Computed values

Task: estimate the r2SCAN+rVV10 result for Nb4MoAl in P4/mmm.
Answer: volume per atom 17 Å3/atom

Task: estimate the LDA result for LuIr in P63/mmc, No. 194 (uniaxial [0001] strain of -1.2%).
Answer: average DOS within approximately ±0.2 eV of the Fermi level 0.973 states/eV per atom and Fermi velocity averaged over the Fermi surface 3.715 10⁵ m/s

Q: What does DD-RSH-CAM give for 2H-CuAlO2 in P63/mmc (-2% biaxial strain in the (11-20) plane)?
A: The calculated E_gap is 4.5 eV.

Task: estimate the r²SCAN result for MgLa2HfO6 in R3 (remark: doubtful).
Answer: volume per atom 13 Å3/atom

Task: estimate the r²SCAN result for NaPbSb in P4/nmm, No. 129.
Answer: ρ_calc 5.697 g cm⁻³, average nearest-neighbor distance 3.171 Å, unit-cell edge length a 5.088 Å, lattice constant c 7.926 Å and average nearest-neighbor distance at the 4-coordinate Pb site 3.223 Å

Q: What does PET-OMAD-S (machine-learned potential) give for Ga6PAs5 in C222, No. 21?
A: The E_f is -0.3 eV atom⁻¹.

Task: estimate the LDA (VWN) result for ordered Al0.8Ga0.2 in I4/m, No. 87 (at the lattice parameters of Al4Si).
Answer: average DOS within approximately ±0.2 eV of the Fermi level 0.369 states/eV per atom

Q: What does LDA give for Sc2InN3 in Immm, No. 71 (pressure: 15 GPa)?
A: The calculated minimum vertical band gap is 1.501 eV.